Simulation summary

Ni2Si (Pnma), Fe migration by the vacancy mechanism, on Ni's site, paired with a vacancy of Ni, axes b < a < c by PBEsol on r2SCAN geometries (remark: not checked against measurements; activation energies built on it missed their lab check) -> diffusion barrier along [010] 1.33 eV, upper estimate of the hopping barrier for two-dimensional migration within the (100) plane 1.59 eV, upper bound on the migration barrier for three-dimensional diffusion 2.00 eV, E_saddle,max (solute hops) − E_min (solute–vacancy pair) 1.33 eV
cobalt disilicide (Fm-3m, no. 225), Nb(i) diffusion by r²SCAN (remark: not checked against measurements) -> migration energy for three-dimensional diffusion 2.69 eV, formation energy of the highest transition state for Nb migration, referenced to bulk Nb 2.90 eV